According to r2SCAN+rVV10, LaIn3Te4 (R-3m) has a states at the Fermi level of 0.20 per eV per atom.